DFT results

When PuYO2Te [I4mm, #107] is calculated with r2SCAN shifted to the HSE06 gap, the theoretical onset above band gap is 0.40 eV, the onset of direct absorption at 10 per μm is 2.52 eV, the direct absorption at 589 nm is 0.00 per μm and the efficiency of an ideal solar cell 0.5 μm thick by direct absorption is 12.8 %.
We ran r2SCAN+rVV10 on cubic perovskite PbRbCl3 [Pm-3m, #221] and found that its gap slope with pressure is -180 meV/GPa, its theoretical gap slope with log volume is 4.70 eV, its theoretical least direct gap slope with log volume is 4.70 eV and its hydrostatic bulk modulus is 26.1 GPa.
When C14H15NO2S2 [P21, #4] is calculated with r2SCAN+rVV10, the mean Bader charge (C) is -0.07 e, the mean Bader charge (H) is 0.08 e, the mean Bader charge (O) is -1.37 e, the mean Bader charge (N) is -1.62 e and the mean Bader charge (S) is 2.07 e.
We ran r²SCAN on GaPtTi6 [Pm-3, #200] and found that its hydrostatic bulk modulus is 143 GPa.
We ran r²SCAN on MgSiO3 [Pbca] and found that its mean electron effective mass is 0.44 electron masses.
We ran r²SCAN on Sc4Mg3Ag [P4/mmm] and found that its colour CIELAB (L*) is 79, its colour CIELAB (a*) is -1, its colour CIELAB (b*) is 1 and its colour CIELAB (C*) is 1.
We ran r²SCAN on Zn3Fe5 [Pmm2, #25] and found that its electrons per atom (filled shells, Fe 3d) is 6.8, its band centre from the Fermi level (filled shells, Fe 3d) is -2.75 eV, its electrons per atom (filled shells, Zn 3d) is 10 and its band centre from the Fermi level (filled shells, Zn 3d) is -7.66 eV.
When Mn3K2S4 [P2/c, #13] is calculated with r²SCAN, the volume is 23.4 Å³ per atom.
When C8H16N2O3 [P-1, #2] is calculated with r2SCAN+rVV10, the electrons per atom (filled shells, N 2p) is 3.7 and the band centre from the valence band top (filled shells, N 2p) is -4.86 eV.
We ran r²SCAN on Ga2AuNiBa [P4/nmm, #129] and found that its quadrupole coupling size (Ni) is 6.40 MHz and its highest NQR line (Ni) is 3.20 MHz.
We ran r²SCAN on Rh2EuSi2 [I4/mmm, #139] and found that its elastic constant (C11) is 245 GPa, its elastic constant (C12) is 105 GPa, its elastic constant (C13) is 67.6 GPa, its elastic constant (C33) is 168 GPa, its elastic constant (C44) is 91.1 GPa and its elastic constant (C66) is 124 GPa.
We ran r²SCAN on CuNaCl2 [Pnma, #62] and found that its formation energy is -1.30 eV per atom.
When OsLa2O5 [I4/m, #87] is calculated with r²SCAN, the nearest neighbours (Os–O) is 1.93 Å and the nearest neighbours (La–O) is 2.41 Å.
We ran r²SCAN on Ag6LaCa2 [P6/mmm, #191] and found that its bulk modulus is 50 GPa.
When Ni5YP3 [Cmcm, #63] is calculated with r²SCAN, the reflectance (450 nm) is 42 %, the reflectance (550 nm) is 52 %, the reflectance (633 nm) is 52 % and the reflectance (650 nm) is 52 %.
When IrRhLa4Te2 [P2/m, #10] is calculated with r2SCAN+rVV10, the resistivity times mean free path along worst axis is 21.6 ×10⁻¹⁶ Ω m².
When MgRuRhSi [F-43m] is calculated with r²SCAN, the absorption of a small sphere in water (400 to 700 nm) is 17 μm²/μm³ and the absorption of a small sphere in water (700 to 1350 nm) is 11 μm²/μm³.
When CrCeF5 [C2/c, #15] is calculated with r2SCAN+U shifted to the HSE06 gap, the onset of direct absorption at 1 per μm is 3.92 eV, the theoretical onset above band gap is 0.15 eV, the onset of direct absorption at 10 per μm is 4.03 eV, the direct absorption at 589 nm is 0.00 per μm and the efficiency of an ideal solar cell 0.5 μm thick by direct absorption is 0.1 %.
When Co3P2 [P-4m2, #115] is calculated with r²SCAN, the log moment slope with log volume is 22.7 and the hydrostatic bulk modulus is 215 GPa.
When Rh6CrMg [P4/mmm, #123] is calculated with r2SCAN with spin–orbit coupling, the magnetic anisotropy constant is -0.19 MJ/m³ and the magnetic anisotropy energy is -0.13 meV per magnetic atom.
We ran r²SCAN on B2 SrO and found that its distance to the next valence band is 0.00 eV.
We ran HSE06 on AgIrSr2C [P4/mmm, #123] and found that its theoretical band gap is 0.00 eV.
When C4H6O3 [P21/c, #14] is calculated with r2SCAN+rVV10 shifted to the HSE06 gap, the onset of direct absorption at 1 per μm is 6.52 eV, the theoretical onset above band gap is 0.24 eV, the onset of direct absorption at 10 per μm is 6.75 eV, the direct absorption at 589 nm is 0.00 per μm and the efficiency of an ideal solar cell 0.5 μm thick by direct absorption is 0.0 %.
When SnHfLiS4 [Imma, #74] is calculated with r²SCAN, the unscreened plasma energy of free electrons is 2.53 eV, the least unscreened plasma energy over polarisations is 1.83 eV, the lowest plasmon is 1.14 eV, the width of clear window above plasmon is 0.61 eV, the sunlight absorbed by an opaque piece is 73 % and the daylight through a 10 nm film is 60 %.